Relaxed structures from a DFT study of Pb on In's site in InAlP2 (P-4m2)

They can include metastable forms and reference structures, such as a clean host or a free molecule. Learned potentials proposed many of the starting structures, and made any amorphous part.

A periodic cell (Al12In11P24Pb, charge +1), relaxed in r2SCAN:
48
Lattice="-4.0164 -8.0328 -5.6938 4.0164 -8.0328 5.6938 -8.0328 4.0164 5.6938" pbc="T T T"
Al -6.055 -6.035 -2.833
P -2.022 -12.038 -1.555
P -6.013 -4.019 -1.563
P -2.022 -4.026 -1.559
P -6.021 -8.038 -1.55
P -2.01 -8.034 -1.548
In -4.016 -8.032 0.003
In -7.988 -4.021 0.022
In -4.02 -4.028 0.005
P -8.022 -6.034 1.548
P -8.025 -2.002 1.544
P -4.022 -2.017 1.545
P -0.004 -14.005 1.57
P -4.016 -10.042 1.55
P -0.005 -10.034 1.551
P -4.014 -6.029 1.55
P -0.001 -6.034 1.553
P 0 -2.061 1.564
Al -6.026 -10.011 2.828
Al -2.012 -10.039 2.845
Al -6.016 -6.022 2.845
Al -2.011 -6.024 2.844
Al -6.023 -2.015 2.846
Al -10.011 -6.013 2.852
Al -10.012 -2.021 2.853
Al -2.036 -2.005 2.856
P -5.965 -12.048 4.117
P -6.015 -8.027 4.141
P -2.006 -8.032 4.135
P 1.948 -8.032 4.114
P -6.023 -4.018 4.138
P -2.004 -4.016 4.133
P -6.017 -0.007 4.139
In -8.03 -7.994 5.663
In -4.009 -8.03 5.688
In -0.038 -8.032 5.722
In -8.024 -4.016 5.685
In -4.014 -4.013 5.679
In -0.01 -4.006 5.691
In -8.032 -0.044 5.662
In -4.014 -0.004 5.691
P -4.019 -6.019 7.233
P -0.01 -6.01 7.244
P -4.014 -2.013 7.238
Al -6.022 -6.052 8.517
Al -2.022 -6.052 8.526
Al -6.018 -1.978 8.52
Pb -4.017 -4.014 11.377

A periodic cell (Al12In11P24Pb, charge -1), relaxed in r2SCAN:
48
Lattice="-4.0164 -8.0328 -5.6938 4.0164 -8.0328 5.6938 -8.0328 4.0164 5.6938" pbc="T T T"
Al -2.004 -10.074 -2.791
Al -6.025 -5.99 -2.802
Al -1.992 -5.98 -2.783
P -1.991 -8.027 -1.556
P -1.987 -12.104 -1.546
P -6.025 -8.025 -1.544
P -6.027 -3.985 -1.516
P -1.972 -3.964 -1.523
In -0.004 -12.09 0.01
In -8.029 -8.027 0.002
In -3.996 -8.01 -0.02
In -0.002 -8.03 0.016
In -8.042 -3.994 0.008
In -3.996 -4.001 -0.001
P -0.025 -10.057 1.51
P -3.992 -10.027 1.5
P -4.03 -6.015 1.549
P -0.036 -6.007 1.516
P -8.055 -6.017 1.557
P -8.046 -1.994 1.568
P -4.011 -1.999 1.563
P 0.013 -13.897 1.736
P 0.002 -2.144 1.717
Al -5.995 -10.045 2.788
Al -2.009 -10.047 2.831
Al -6.042 -6.029 2.843
Al -2.019 -6.027 2.842
Al 1.967 -6.034 2.794
Al -6.027 -2.003 2.845
Al -2.015 -2.033 2.893
P -5.845 -12.059 3.964
P 1.851 -8.049 3.957
P -6.042 -8.051 4.122
P -2.032 -8.042 4.122
P -6.035 -4.019 4.135
P -6.016 0.011 4.133
P -2.035 -4.044 4.167
In 0.008 -8.058 5.648
Pb -8.021 -12.033 5.686
In -4.03 -8.04 5.673
In -4.038 -4.036 5.705
In 0.008 -4.037 5.685
In -8.013 0.044 5.709
P 0.044 -6.064 7.21
P -4.014 -6.045 7.238
P -4.025 -2.009 7.231
Al -6.053 -6.037 8.487
Al -1.964 -6.04 8.482

A periodic cell (Al12In11P24Pb, atomic moments summing to 0.5 μB), relaxed in r2SCAN with forces of up to 0.15 eV/Å left:
48
Lattice="-4.0164 -8.0328 -5.6938 4.0164 -8.0328 5.6938 -8.0328 4.0164 5.6938" pbc="T T T"
Al -1.993 -10.056 -2.822
Al -6.04 -6.013 -2.818
Al -1.99 -6.009 -2.818
P -2.008 -12.073 -1.551
P -1.995 -8.032 -1.559
P -6.018 -8.034 -1.547
P -6.021 -4.002 -1.539
P -1.994 -3.995 -1.545
In -0.006 -12.05 -0.009
In -8.026 -8.032 -0.003
In -3.998 -8.021 -0.013
In 0 -8.031 0.003
In -8.016 -4.006 0.018
In -4.005 -4.016 -0.004
P -4.004 -10.032 1.527
P -0.015 -10.045 1.534
P -4.022 -6.023 1.545
P -0.02 -6.02 1.535
P 0.001 -13.965 1.643
P -8.036 -6.026 1.55
P -0.002 -2.095 1.636
P -8.035 -1.996 1.557
P -4.016 -2.011 1.551
Al -6.011 -10.027 2.811
Al -2.011 -10.041 2.84
Al -6.028 -6.025 2.844
Al -2.018 -6.027 2.842
Al -6.023 -2.009 2.846
Al -2.027 -2.022 2.873
P 1.91 -8.038 4.044
P -5.916 -12.05 4.051
P -6.032 -8.038 4.135
P -2.018 -8.035 4.133
P -6.031 -4.018 4.139
P -6.015 0.002 4.138
P -2.021 -4.032 4.153
Pb -8.028 -12.044 5.685
In -4.022 -8.034 5.682
In -0.014 -8.044 5.687
In -4.029 -4.028 5.694
In -0.004 -4.016 5.688
In -8.02 0.002 5.686
P -4.014 -6.034 7.241
P 0.017 -6.034 7.226
P -4.018 -2.011 7.234
Al -6.036 -6.039 8.504
Al -1.991 -6.041 8.508
Al -6.04 -2 8.503

A periodic cell (Al24In23P48Pb, charge +1), relaxed in r2SCAN:
96
Lattice="0 8.0328 11.3876 8.0328 -12.0491 0 8.0328 12.0491 0" pbc="T T T"
In 4.025 -4.025 -0.001
In 12.04 -4.025 -0.001
In 4.061 0.001 0.032
In 8.033 0.002 0.005
In 12.005 0.001 0.031
In 12.042 4.024 -0.001
P 8.032 -2.009 1.547
P 12.04 -2.017 1.55
P 8.03 -9.987 1.574
P 8.031 -6.023 1.551
P 4.023 -2.018 1.55
P 4.022 2.018 1.552
P 8.032 2.009 1.551
P 12.04 2.017 1.552
P 4.014 6.022 1.552
P 8.031 6.019 1.551
P 12.047 6.022 1.552
P 8.031 9.984 1.574
Al 6.021 -6.026 2.844
Al 10.039 -6.027 2.844
Al 6.02 6.024 2.845
Al 10.039 6.024 2.845
Al 6.031 -2.011 2.851
Al 10.03 -2.011 2.851
Al 2.037 2.006 2.865
Al 6.03 2.01 2.854
Al 10.031 2.009 2.855
Al 14.023 2.005 2.866
Al 5.99 10.043 2.863
Al 10.07 10.043 2.863
P 6.024 -4.02 4.14
P 10.042 -4.021 4.14
P 2.008 -0.002 4.145
P 6.024 -0.003 4.141
P 10.042 -0.004 4.142
P 14.059 -0.002 4.146
P 2.005 4.017 4.142
P 6.027 4.021 4.141
P 10.039 4.02 4.141
P 14.06 4.017 4.142
P 6.031 8.033 4.139
P 10.036 8.033 4.14
In 8.033 -4.017 5.685
In 4.024 0.004 5.697
In 8.033 0.007 5.69
In 12.042 0.003 5.697
In 4.021 4.015 5.692
In 8.033 4.017 5.694
In 12.044 4.014 5.691
In 4.016 8.033 5.687
In 8.033 8.031 5.699
In 12.051 8.032 5.688
In 8.033 12.05 5.701
In 8.032 16.06 5.696
P 8.031 -6.022 7.242
P 8.032 -2.012 7.239
P 4.014 2.01 7.244
P 8.032 2.008 7.243
P 12.05 2.01 7.244
P 4.019 6.028 7.24
P 8.032 6.023 7.244
P 12.045 6.025 7.241
P 4.02 10.035 7.241
P 8.032 10.04 7.242
P 12.044 10.036 7.242
P 8.032 14.059 7.245
Al 6.022 -1.976 8.519
Al 10.04 -1.978 8.518
Al 6.022 2.015 8.534
Al 10.039 2.015 8.535
Al 2.007 5.993 8.521
Al 6.025 6.02 8.54
Al 10.036 6.02 8.54
Al 14.054 5.993 8.521
Al 6.026 10.044 8.54
Al 10.036 10.044 8.541
Al 10.039 14.05 8.538
Al 6.022 14.05 8.537
P 6.017 0.006 9.834
P 10.05 0.005 9.833
P 2.018 4.01 9.835
P 6.025 4.016 9.834
P 10.041 4.016 9.835
P 14.049 4.01 9.835
P 2.074 8.033 9.808
P 6.029 8.032 9.83
P 10.037 8.032 9.829
P 13.993 8.034 9.809
P 6.026 12.047 9.835
P 10.041 12.047 9.836
In 8.033 0.04 11.358
In 8.033 4.02 11.385
Pb 0.001 8.032 11.381
In 8.033 12.044 11.386
In 4.024 12.056 11.386
In 8.033 16.024 11.358

A periodic cell (Al24In23P48Pb, charge -1), relaxed in r2SCAN:
96
Lattice="0 8.0328 11.3876 8.0328 -12.0491 0 8.0328 12.0491 0" pbc="T T T"
In 8.035 -8.011 0.019
In 4.014 -4.01 0.004
In 8.041 -4 0.017
In 12.059 -4.011 0.003
Pb 0.035 0.025 0.01
In 8.035 8.019 0.02
P 8.035 1.992 1.543
P 4.024 6.021 1.544
P 8.038 5.996 1.548
P 12.053 6.02 1.544
P 8.041 -5.998 1.562
P 4.005 -2.002 1.555
P 8.034 -1.992 1.564
P 12.057 -2.005 1.555
P 4.006 1.999 1.551
P 12.058 2.006 1.553
P 8.029 -9.85 1.719
P 8.024 9.881 1.697
Al 6.015 -2.007 2.848
Al 6.025 2.001 2.83
Al 10.041 2.002 2.833
Al 6.03 6.019 2.848
Al 10.044 6.014 2.845
Al 6.025 -6.022 2.852
Al 10.053 -6.018 2.855
Al 10.049 -2.008 2.852
Al 2.012 2.051 2.887
Al 14.051 2.052 2.883
Al 6.017 10.005 2.889
Al 10.039 10.005 2.886
P 6.029 -4.014 4.147
P 2.007 0.006 4.129
P 6.027 0.004 4.137
P 10.051 0.006 4.138
P 14.069 0.009 4.121
P 6.044 3.999 4.125
P 10.035 4 4.13
P 10.05 -4.012 4.153
P 2.05 4.043 4.176
P 14.028 4.041 4.178
P 5.996 8.003 4.178
P 10.07 7.999 4.172
In 8.039 -4.021 5.702
In 4.004 0.015 5.676
In 8.039 0 5.686
In 12.079 0.015 5.673
In 0.006 4.017 5.681
In 4.06 4.019 5.697
In 8.038 4.014 5.694
In 12.019 4.021 5.701
In 4.007 8.013 5.737
In 8.034 8.029 5.69
In 12.065 8.014 5.719
In 8.034 12.052 5.686
P 8.033 -6.039 7.241
P 8.032 -2 7.235
P 4.026 2.005 7.247
P 8.035 2.007 7.247
P 12.044 2.007 7.244
P 8.037 6.021 7.249
P 12.031 6.004 7.248
P 8.034 10.042 7.24
P 4.038 10.072 7.215
P 12.034 10.063 7.212
P 8.034 14.055 7.243
P 4.044 5.989 7.25
Al 5.998 -2.008 8.505
Al 10.07 -1.995 8.494
Al 10.043 2.003 8.548
Al 2.034 6.004 8.504
Al 14.038 6.009 8.516
Al 6.024 10.038 8.537
Al 10.042 10.037 8.534
Al 6.023 14.059 8.54
Al 10.044 14.062 8.54
Al 6.028 2.002 8.55
Al 6.033 6.024 8.554
Al 10.039 6.028 8.552
P 2.174 8.032 9.644
P 13.928 8.023 9.687
P 6.035 -0.011 9.835
P 10.036 -0.007 9.835
P 2.005 4.016 9.84
P 6.035 4.013 9.849
P 10.042 4.015 9.843
P 14.068 4.013 9.84
P 6.043 8.034 9.842
P 10.035 8.037 9.844
P 6.029 12.048 9.834
P 10.047 12.048 9.828
In 4.008 8.031 11.364
In 8.036 8.031 11.383
In 12.064 8.034 11.375
In 4.014 12.041 11.385
In 8.04 12.034 11.384
In 12.057 12.04 11.384

A periodic cell (Al24In23P48Pb, atomic moments summing to 0.5 μB), relaxed in r2SCAN:
96
Lattice="0 8.0328 11.3876 8.0328 -12.0491 0 8.0328 12.0491 0" pbc="T T T"
In 4.021 -4.017 0.002
In 8.039 -4.006 0.002
In 12.053 -4.018 0.003
Pb 0.011 0.011 0
In 4.042 -0.001 0.004
In 8.036 0.001 0.007
In 12.028 0.002 0.007
In 4.019 4.016 0.001
In 12.05 4.015 -0.001
In 8.031 8 0
P 8.033 2.004 1.549
P 8.035 -6.005 1.556
P 4.012 -2.01 1.554
P 8.033 -2.003 1.556
P 12.052 -2.009 1.553
P 4.014 2.005 1.552
P 12.05 2.012 1.553
P 4.019 6.022 1.552
P 8.036 5.999 1.552
P 12.052 6.022 1.551
P 8.031 9.925 1.641
P 8.033 -9.914 1.653
Al 6.023 -2.008 2.848
Al 10.041 -2.008 2.848
Al 6.027 2.006 2.843
Al 10.038 2.002 2.843
Al 6.027 6.025 2.848
Al 10.043 6.019 2.848
Al 6.024 -6.026 2.851
Al 10.044 -6.023 2.85
Al 2.026 2.033 2.881
Al 14.039 2.029 2.877
Al 6.007 10.022 2.877
Al 10.055 10.023 2.88
P 6.027 -4.017 4.141
P 10.046 -4.014 4.141
P 2.004 0.004 4.14
P 6.025 0.001 4.14
P 10.049 -0.001 4.143
P 14.068 0.003 4.136
P 6.042 4.011 4.13
P 10.033 4.007 4.132
P 2.032 4.033 4.167
P 14.04 4.028 4.166
P 6.009 8.019 4.163
P 10.057 8.014 4.16
In 8.037 -4.019 5.689
In 4.013 0.014 5.686
In 8.036 0.002 5.69
In 12.063 0.013 5.687
In 0.003 4.02 5.691
In 4.047 4.016 5.693
In 8.036 4.02 5.696
In 12.026 4.016 5.696
In 4.007 8.021 5.711
In 8.033 8.027 5.695
In 12.06 8.02 5.703
In 8.034 12.047 5.701
P 8.034 -6.025 7.245
P 8.031 -2.01 7.238
P 4.019 2.011 7.248
P 8.034 2.009 7.244
P 12.047 2.011 7.248
P 4.034 6.006 7.244
P 12.036 6.01 7.242
P 8.033 10.034 7.246
P 4.029 10.055 7.224
P 12.038 10.052 7.22
P 8.036 14.06 7.245
P 8.034 6.024 7.251
Al 6.006 -1.993 8.509
Al 10.057 -1.988 8.505
Al 6.026 2.007 8.544
Al 10.04 2.009 8.544
Al 2.026 6.001 8.513
Al 6.029 6.025 8.549
Al 10.038 6.025 8.546
Al 14.043 6.002 8.515
Al 6.023 10.042 8.537
Al 10.042 10.039 8.536
Al 6.025 14.054 8.54
Al 10.042 14.057 8.544
P 2.132 8.033 9.726
P 13.946 8.029 9.739
P 6.027 -0.004 9.836
P 10.044 -0.003 9.836
P 2.009 4.016 9.841
P 6.031 4.015 9.839
P 10.046 4.016 9.838
P 14.058 4.012 9.836
P 6.045 8.037 9.837
P 10.03 8.035 9.837
P 6.025 12.046 9.835
P 10.044 12.045 9.832
In 8.035 0.032 11.386
In 8.035 12.038 11.383

A periodic cell (Al12In11P24Pb, charge +1), relaxed in HSE06:
48
Lattice="-4.0164 -8.0328 -5.6938 4.0164 -8.0328 5.6938 -8.0328 4.0164 5.6938" pbc="T T T"
Al -6.055 -6.032 -2.833
P -2.018 -12.042 -1.554
P -6.021 -8.036 -1.551
P -6.019 -4.019 -1.556
P -2.016 -4.026 -1.558
P -2.009 -8.034 -1.547
In -4.015 -8.032 0.003
In -7.997 -4.018 0.024
In -4.015 -4.025 0.002
P -4.015 -10.04 1.547
P -0.004 -10.036 1.547
P -8.023 -6.031 1.545
P -4.013 -6.026 1.544
P -0.002 -6.028 1.545
P -8.026 -2.002 1.543
P -4.02 -2.014 1.54
P -0.004 -14.018 1.562
P 0 -2.047 1.561
Al -6.026 -10.011 2.828
Al -2.011 -10.041 2.847
Al -6.015 -6.022 2.844
Al -2.01 -6.024 2.843
Al -6.021 -2.016 2.846
Al -10.01 -6.015 2.855
Al -10.013 -2.021 2.854
Al -2.037 -2.007 2.859
P -5.978 -12.049 4.121
P -6.02 -8.027 4.143
P -2.01 -8.033 4.137
P 1.961 -8.033 4.119
P -6.023 -4.019 4.14
P -2.007 -4.017 4.138
P -6.017 -0.008 4.14
In -8.031 -7.998 5.666
In -4.013 -8.031 5.69
In -0.036 -8.033 5.716
In -8.024 -4.017 5.688
In -4.016 -4.015 5.685
In -0.007 -4.006 5.691
In -8.03 -0.034 5.665
In -4.012 -0.002 5.691
P -4.017 -6.022 7.234
P -0.008 -6.014 7.237
P -4.015 -2.01 7.236
Al -6.022 -6.054 8.517
Al -2.018 -6.054 8.526
Al -6.02 -1.979 8.518
Pb -4.015 -4.017 11.38

A periodic cell (Al12In11P24Pb, net moment 1 μB), relaxed in HSE06:
48
Lattice="-4.0164 -8.0328 -5.6938 4.0164 -8.0328 5.6938 -8.0328 4.0164 5.6938" pbc="T T T"
Al -1.992 -10.055 -2.818
Al -6.039 -6.009 -2.818
Al -1.988 -6.007 -2.815
P -2.002 -8.031 -1.552
P -2.003 -12.072 -1.546
P -6.024 -8.031 -1.549
P -6.02 -4.001 -1.534
P -1.997 -3.996 -1.538
In -8.027 -8.032 -0.001
In -4.007 -8.021 -0.01
In -8.016 -4.007 0.015
In -4.006 -4.012 0.002
P -4.002 -10.033 1.521
P -0.014 -10.043 1.527
P -8.038 -6.025 1.547
P -4.02 -6.021 1.544
P -0.018 -6.022 1.528
P -4.015 -2.006 1.55
P 0.003 -13.949 1.645
P 0.001 -2.107 1.637
P -8.034 -1.999 1.553
Al -6.008 -10.028 2.808
Al -2.01 -10.042 2.84
Al -6.028 -6.026 2.843
Al -2.014 -6.026 2.843
Al -6.023 -2.009 2.847
Al -2.025 -2.024 2.875
P -5.91 -12.052 4.045
P 1.902 -8.04 4.039
P -6.03 -8.038 4.134
P -2.027 -8.036 4.135
P -6.027 -4.019 4.139
P -6.016 0.002 4.14
P -2.021 -4.033 4.157
Pb -8.028 -12.043 5.689
In -8.033 -8.029 5.685
In -4.025 -8.034 5.685
In -0.017 -8.046 5.68
In -8.03 -4.016 5.694
In -4.026 -4.024 5.697
In 0 -4.022 5.689
In -8.023 -0.002 5.687
P -4.016 -6.03 7.236
P 0.018 -6.041 7.221
P -4.02 -2.01 7.233
Al -6.038 -6.044 8.505
Al -1.989 -6.045 8.505
Al -6.043 -1.999 8.505

A periodic cell (Al12In11P24Pb, charge -1), relaxed in HSE06:
48
Lattice="-4.0164 -8.0328 -5.6938 4.0164 -8.0328 5.6938 -8.0328 4.0164 5.6938" pbc="T T T"
Al -2.002 -10.076 -2.796
Al -6.029 -5.989 -2.802
Al -1.995 -5.98 -2.79
P -1.986 -8.027 -1.557
P -1.988 -12.105 -1.541
P -6.02 -8.025 -1.54
P -6.029 -3.984 -1.509
P -1.967 -3.965 -1.522
In -0.006 -12.099 0.009
In -8.028 -8.029 0
In -3.99 -8.009 -0.023
In -0.006 -8.031 0.02
In -8.047 -3.993 0.009
In -3.993 -4.004 -0.008
P -0.024 -10.066 1.503
P -3.993 -10.021 1.497
P -4.03 -6.015 1.54
P -0.035 -5.998 1.508
P -8.048 -6.018 1.55
P -8.043 -1.99 1.564
P -4.01 -2.005 1.553
P 0.008 -13.91 1.729
P 0.002 -2.125 1.71
Al -5.995 -10.049 2.792
Al -2.008 -10.044 2.834
Al -6.038 -6.029 2.846
Al -2.02 -6.029 2.841
Al 1.97 -6.035 2.793
Al -6.023 -2.002 2.846
Al -2.015 -2.035 2.892
P -5.861 -12.059 3.979
P 1.865 -8.047 3.965
P -6.045 -8.054 4.126
P -2.036 -8.04 4.135
P -6.042 -4.017 4.143
P -6.02 0.01 4.142
P -2.035 -4.047 4.174
In 0.013 -8.062 5.644
Pb -8.023 -12.029 5.687
In -4.037 -8.035 5.676
In -4.04 -4.041 5.704
In 0.008 -4.033 5.686
In -8.016 0.056 5.712
P 0.04 -6.067 7.199
P -4.011 -6.044 7.239
P -4.023 -2.014 7.222
Al -6.053 -6.034 8.489
Al -1.961 -6.038 8.49

A periodic cell (Al12In11P24Pb, charge +1), relaxed in DD-RSH-CAM with forces of up to 0.10 eV/Å left:
48
Lattice="-4.0164 -8.0328 -5.6938 4.0164 -8.0328 5.6938 -8.0328 4.0164 5.6938" pbc="T T T"
Al -6.055 -6.036 -2.832
P -2.022 -12.039 -1.56
P -6.021 -8.038 -1.555
P -2.01 -8.034 -1.553
P -6.013 -4.019 -1.568
P -2.022 -4.027 -1.564
In -4.015 -8.032 0.004
In -7.987 -4.02 0.023
In -4.019 -4.027 0.006
P -8.025 -2.002 1.548
P -4.022 -2.016 1.549
P -0.004 -14.005 1.574
P -4.017 -10.041 1.554
P -0.005 -10.033 1.555
P -8.023 -6.033 1.552
P -4.015 -6.029 1.554
P -0.002 -6.033 1.557
P 0 -2.06 1.568
Al -6.027 -10.012 2.828
Al -2.012 -10.04 2.845
Al -6.016 -6.022 2.846
Al -2.011 -6.025 2.844
Al -6.023 -2.015 2.847
Al -10.012 -6.014 2.852
Al -10.012 -2.022 2.854
Al -2.036 -2.006 2.856
P -5.966 -12.049 4.112
P -6.015 -8.028 4.135
P -2.006 -8.033 4.13
P 1.948 -8.033 4.108
P -6.023 -4.018 4.132
P -2.004 -4.016 4.127
P -6.017 -0.008 4.133
In -8.029 -7.993 5.664
In -4.008 -8.03 5.689
In -0.037 -8.032 5.723
In -8.023 -4.016 5.686
In -4.013 -4.013 5.68
In -0.009 -4.006 5.692
In -8.03 -0.044 5.663
In -4.013 -0.004 5.692
P -4.019 -6.018 7.236
P -0.011 -6.009 7.248
P -4.015 -2.013 7.242
Al -6.022 -6.053 8.518
Al -2.022 -6.052 8.527
Al -6.018 -1.978 8.52
Pb -4.016 -4.014 11.379

A periodic cell (Al12In11P24Pb, net moment 1 μB), relaxed in DD-RSH-CAM:
48
Lattice="-4.0164 -8.0328 -5.6938 4.0164 -8.0328 5.6938 -8.0328 4.0164 5.6938" pbc="T T T"
Al -1.993 -10.056 -2.821
Al -6.041 -6.014 -2.817
Al -1.99 -6.01 -2.818
P -2.008 -12.074 -1.556
P -6.018 -8.034 -1.553
P -1.996 -8.033 -1.565
P -1.994 -3.995 -1.55
P -6.021 -4.003 -1.545
In -0.005 -12.05 -0.008
In -8.025 -8.032 -0.001
In -3.997 -8.021 -0.012
In 0.001 -8.031 0.004
In -8.015 -4.006 0.019
In -4.003 -4.015 -0.003
P -4.005 -10.031 1.53
P -0.015 -10.044 1.537
P -4.023 -6.022 1.549
P -0.02 -6.019 1.539
P 0 -13.964 1.647
P -8.037 -6.025 1.554
P -0.003 -2.094 1.639
P -8.036 -1.996 1.561
P -4.016 -2.01 1.555
Al -6.011 -10.028 2.811
Al -2.011 -10.042 2.841
Al -6.028 -6.026 2.845
Al -2.018 -6.027 2.843
Al -6.024 -2.01 2.847
Al -2.027 -2.022 2.874
P -5.916 -12.051 4.046
P 1.91 -8.038 4.039
P -6.032 -8.039 4.13
P -2.018 -8.036 4.128
P -6.031 -4.018 4.134
P -2.021 -4.032 4.148
P -6.015 0.002 4.132
Pb -8.026 -12.043 5.686
In -4.021 -8.034 5.683
In -0.013 -8.044 5.688
In -4.028 -4.028 5.695
In -0.003 -4.016 5.689
In -8.019 0.002 5.687
P -4.014 -6.033 7.245
P 0.017 -6.033 7.23
P -4.019 -2.011 7.238
Al -6.037 -6.04 8.504
Al -1.991 -6.042 8.509
Al -6.041 -2.001 8.503

A periodic cell (Al12In11P24Pb, charge -1), relaxed in DD-RSH-CAM:
48
Lattice="-4.0164 -8.0328 -5.6938 4.0164 -8.0328 5.6938 -8.0328 4.0164 5.6938" pbc="T T T"
Al -2.002 -10.075 -2.796
Al -6.029 -5.99 -2.801
Al -1.996 -5.981 -2.789
P -1.985 -8.027 -1.563
P -1.989 -12.105 -1.548
P -6.018 -8.026 -1.545
P -6.032 -3.984 -1.515
P -1.966 -3.965 -1.529
In -0.006 -12.103 0.009
In -8.027 -8.03 0
In -3.988 -8.008 -0.022
In -0.006 -8.031 0.022
In -8.05 -3.992 0.01
In -3.993 -4.005 -0.009
P -0.023 -10.069 1.51
P -3.993 -10.021 1.504
P -4.031 -6.014 1.546
P -0.035 -5.995 1.514
P -8.05 -6.017 1.555
P -8.044 -1.989 1.57
P -4.01 -2.007 1.558
P 0.007 -13.918 1.732
P 0.001 -2.116 1.712
Al -5.997 -10.049 2.793
Al -2.008 -10.044 2.834
Al -6.039 -6.029 2.846
Al -2.021 -6.029 2.841
Al 1.971 -6.035 2.793
Al -6.023 -2.002 2.847
Al -2.015 -2.033 2.893
P -5.867 -12.059 3.976
P 1.872 -8.047 3.963
P -6.045 -8.054 4.121
P -2.033 -8.04 4.13
P -6.043 -4.017 4.137
P -6.019 0.01 4.137
P -2.035 -4.047 4.167
In 0.015 -8.063 5.645
Pb -8.022 -12.028 5.685
In -4.035 -8.034 5.675
In -4.041 -4.042 5.703
In 0.007 -4.032 5.686
In -8.015 0.059 5.711
P 0.04 -6.067 7.205
P -4.011 -6.044 7.246
P -4.023 -2.016 7.227
Al -6.051 -6.034 8.49
Al -1.962 -6.039 8.491
